Simulation summary

At the N12 level, zirconium replacing vanadium (Zr_V) in NiV3 (No. 223) (1 out of 24) (remark: doubtful: it includes the strain energy of another functional's geometry) shows a substitutional energy of 0.64 eV.
According to rev-vdW-DF2, vanadium replacing tantalum (site 2 of 2) in S8Se2Ta2W3 (No. 1) (1 out of 4) (remark: doubtful: it includes the strain energy of another functional's geometry) has a substitutional energy of 0.58 eV.
At the r2SCAN-L level, molybdenum replacing chromium (MoCr) in Cr2MnO8Sr (No. 147) (1 out of 6) (remark: not the ground state; doubtful: it includes the strain energy of another functional's geometry) shows a substitutional energy of -1.21 eV.
According to DFT (PBEsol), iridium replacing platinum (IrPt) (10-fold site) in MoPt2Si3 (No. 26) (1 out of 8) has a substitutional energy of 0.05 eV.
At the r2SCAN+SOC level, hafnium replacing scandium (HfSc) (14-fold site) in PdSc2 (No. 227) (1 out of 16) shows a substitutional energy of 0.39 eV.
According to r2SCAN meta-GGA, scandium replacing titanium (ScTi) (next to 12 Nb and 2 Ti) in Nb13Ti3 (No. 38) (1 out of 6) has a substitutional energy of 0.37 eV.
According to mBEEF, Sn substituting for Al in TiCu2Al (Fm-3m) (1 in 8) (remark: doubtful: it includes the strain energy of another functional's geometry) has a substitutional energy of 0.80 eV.
At the r2SCAN meta-GGA level, copper replacing nickel (CuNi) (site 2 of 2) in Ni2Si2TiW (No. 11) (1 out of 8) shows a substitutional energy of 0.94 eV.